First-principles data

[r²SCAN+rVV10] SiTe2 (I-42d), (101) surface, half a plane of Te termination above Te and Si, from the bulk band edges: valence band maximum below the vacuum level = 5.63 eV
[r2SCAN] KSi2P3 (C2/c), (001) surface, P termination above K: specific surface energy = 0.31 J/m²
[r²SCAN+rVV10 with HSE06 band edges] wurtzite CdSe (P63mc), F_Se: (1+/0) donor level above the valence band = 1.57 eV, (1+/0) donor level below the conduction band = 0.02 eV
[r2SCAN] potassium beryllium fluoride (K2BeF4) (Pnma), (001) surface, K termination above 2 F: out-of-plane displacement of outer potassium atoms (positive away from the slab centre) = -0.11 angstrom
[r²SCAN+rVV10 with HSE06 band edges] SiAsTe3 (R-3), interstitial H, in the growth that favours it most: ΔE_f(q = +1) with the Fermi energy at the VBM = 1.24 eV, ΔE_f(q = -1) with the Fermi energy at the VBM = 1.67 eV
[r²SCAN+rVV10] BaSrMnSe3 (Pnma), (101) surface, ending in Sr over 2 Se and BaSe, from the bulk band edges: EA = 1.64 eV
[r²SCAN+U] BiMnAs2O8 (I-4m2): unsigned on-site spin magnetic moment (Mn, w/ SOC) = 4.27 μB, total spin mag. moment incl. SO coupling = 4.64 μB per formula unit
[r²SCAN with HSE06 band edges] tetragonal BaTiO3 (P4mm), Si on O's site, site 1b at 0.5 0.5 0.04 (remark: further charges may be stable; By its imaginary polar vibration the perfect crystal would distort at 0 K, and these numbers are for the undistorted form): (1+/0) donor level below the conduction band = 0.00 eV